Calculated properties

TiVGaN (space group P63mc), (10-12) surface by r2SCAN meta-GGA => E_surf 2.0 J m-2
Ag2HgSiTeS3 (space group Cm) by r2SCAN+rVV10 => shear modulus 15 GPa, modulus of elasticity 42 GPa
Tl4SeI2 (space group Pbam) by derived from DFT (r2SCAN) => Eg (r2SCAN starting point of G0W0) 1.12 eV
NbAs (space group I4_1md), (110) face by r2SCAN meta-GGA => WF 4.0 eV
scheelite-type ScVO4, (114) face by r2SCAN meta-GGA => E_surf 0.9 J m-2
LiCaFeN2 (space group C2/m), (001) surface by r2SCAN meta-GGA => E_surf 0.9 J m-2
Hf6TcFe5 (space group Immm) by r2SCAN meta-GGA => atomic volume 16 Å^3/atom
gehlenite (Ca2Al2SiO7) by r2SCAN meta-GGA => formation energy -3.3 eV per atom [observed: formation enthalpy = -3981.7 kJ/mol (gehlenite, 298.15 K)]
TiPd3Pt4 (space group I4/mmm) by r2SCAN meta-GGA => ρ 15.74 g/cm3, energy above the convex hull of competing phases 4 meV atom⁻¹, N(EF) 0.98 per eV per atom
HfVTc (space group Imma), (301) face by r2SCAN meta-GGA => E_surf 3.0 J m-2
ScSeS (space group P-1) by r2SCAN+rVV10 => ρ 4.09 g/cm3, energy above the convex hull of competing phases 54 meV atom⁻¹, cohesion energy 5.04 eV per atom
Ba2InSbS5 (space group Pnma) by r2SCAN+rVV10 => ρ 4.44 g/cm3, energy above the convex hull of competing phases 39 meV atom⁻¹, cohesion energy 4.25 eV per atom
Sr2YTaO6 (space group P21/c) by r2SCAN meta-GGA => magnetization M 0.0 Bohr magnetons per atom
Ag2Ga2TeS3 (space group C2) by HSE06 hybrid DFT => computed bandgap energy 2.0 eV
NbV3O8 (space group Cm) by r2SCAN meta-GGA => bulk modulus B0 170 GPa
InNbO4 (space group P2/c), (11-1) face by r2SCAN meta-GGA => E_surf 1.0 J m-2